First-principles data

## PdNiGe2 [P2_1/m]
vdW-DF results
density of electronic states g(E) within roughly 0.2 eV on either side of the Fermi level: 0.315 states/eV per atom

## ZrNi4Zn [F-43m], neutral zirconium-site vacancy, 24-atom cell
GGA-PBEsol results
density of electronic states g(E) within roughly 0.4 eV on either side of the Fermi level: 0.758 states/eV per atom